1. adsorbate-free Ir (111) facet, surface Ir atom (bonded to 9 Ir, and to Ru of the adsorbate; level with the adsorbate-free surface's top heavy atom; one of 4 alike) beside the adsorbed product of the step Ru(EtCp)2 → Ru(EtCp)* + EtCp*, surface coverage 0.98 nm⁻²: RPBE ΔSCF on r2SCAN+rVV10 geometries (remark: its lab check passed, but had no case like this; the product may have lower forms) Ir 4f7/2 BE (vs. EF, one-point calibration to experiment) 60.31 eV, Ir 4f7/2 core-level shift with respect to the substrate line -0.50 eV